CoCp2 adsorbed on bare Rh(111) (coverage 1.01 per nm², intact) was studied in rev-vdW-DF2 (remark: the clean slab may have lower forms), where its shortest C-Rh bond length between adsorbate and surface equals 2.25 angstrom.